DFT results

compound & space group & case & method & remark & magnetic moment per atom [Bohr magnetons per atom] & lab value \\
\hline
rhombohedral Cu3Co3O8 & R-3m, No. 166 & - & MS2 & - & 0.0 & - \\
NiAgCu2 & R-3m & - & rSCAN & - & 0.1 & - \\
trigonal Ge2V2Te5 & P-3m1, No. 164 & - & LDA & - & 0.5 & - \\
BiCrS2Br2 & Pmm2 & +2.4% uniaxial strain along [010] & rev-vdW-DF2 & - & 0.5 & - \\
rutile iron(II) fluoride & - & on the lattice of MnF2 & r²SCAN & - & 0.0 & FeF2 (amorphous): saturation moment per atom 1.3 μB (film, approximate; saturated at high field, below 21 K, magnetization) \\
full-Heusler Co2MnGa & - & +4.5% uniaxial strain along [110] & LDA & - & 1.1 & unstrained Co2MnGa (L21, Fm-3m): saturation moment per atom 1.01 μB (spontaneous magnetisation at 4.2 or 5 K) \\
cubic perovskite SRO & - & - & PW91 & - & 0.3 & SrRuO3 (GdFeO3-type orthorhombic perovskite, Pnma): saturation moment per atom 0.32 μB (approximate) \\
VPt2NiSi2 & Pmc21 & - & PBE & - & 0.3 & - \\
trigonal PdReS2Se2 & P3m1, No. 156 & - & RPBE & - & 0.1 & - \\
hexagonal ordered W0.5Mo0.5Co3 & P-6m2, No. 187 & -1% uniaxial strain along [11-20] & vdW-DF2 & - & 0.2 & - \\
Bi2RuFeO6 & R3 & +1.6% biaxial strain in the (0001) plane & PBE & - & 0.4 & - \\
hexagonal MoFeB & P-62m, No. 189 & - & revPBE & - & 0.4 & - \\
rhombohedral RuCo3GeSi3 & R3, No. 146 & - & r²SCAN & - & 0.2 & - \\
rhombohedral LaSb2CoO6 & R3, No. 146 & at 7.5 GPa & PBEsol & - & 0.3 & - \\
cubic Cd2MnSiO6 & Fm-3m, No. 225 & - & LDA & not the ground state & 0.3 & - \\
orthorhombic FeCoB2 & Amm2, No. 38 & +4.5% shear strain between [001] and [100] & PBE & - & 0.2 & - \\
cubic FeCoMn4O8 & F-43m, No. 216 & - & r²SCAN & - & 0.6 & - \\
orthorhombic Ca4ZrCr3O12 & Cmmm, No. 65 & - & r²SCAN & - & 0.3 & - \\
NiCr3C4 & Pmmm & - & PBE & - & 0.5 & - \\
monoclinic Co10Rh5Ni & Pm, No. 6 & - & PBEsol & - & 1.3 & - \\
rhombohedral IrCo & R-3m, No. 166 & - & PBE & - & 0.0 & - \\
K3FeF6 & Fm-3m & - & LDA & - & 0.5 & - \\
rhombohedral LaBi2FeO6 & R3, No. 146 & - & r²SCAN & - & 0.5 & - \\
Mn6InGaC2 & P4/mmm & +3% biaxial strain in the (001) plane, other dimensions held & PBE & - & 1.3 & - \\